Task: estimate the PBEsol result for Sr3BaF8 in Pm-3m.
Answer: formation enthalpy -3.94 eV atom⁻¹

Task: estimate the PBEsol result for Be2TeSe in P-4m2.
Answer: polycrystalline shear wave velocity 3.099 km/s and Debye temperature from elastic constants 379.8 K

Q: What does PBEsol give for B4 zinc oxide (at a pressure of 4 GPa)?
A: The a is 3.210 Å, the unit-cell edge length c is 5.180 Å, the ρ_calc is 5.847 g/cm^3, the mean NN distance is 1.956 Å, the shortest center-to-vertex distance in the Zn coordination polyhedron is 1.956 Å and the maximum distance from Zn to its first-shell neighbors is 1.963 Å.
Experiment gives ZnO (wurtzite, P63mc) at ambient pressure a = 3.249, c = 5.207 Å (298 K, natural zincite). Experiment gives ZnO (zincite, P63mc) at ambient pressure a density of 5.606 g/cm³.

Task: estimate the r2SCAN result for VTaN in P4/nmm (remark: without LO-TO splitting).
Answer: highest-frequency Γ mode without LO–TO splitting 554 cm-1